First-principles data

When Br1 Cs4 F1 H2 in Pmmm is calculated with HSE06 hybrid DFT, the mean distance from F to its 6 nearest neighbours is 3.148 Å.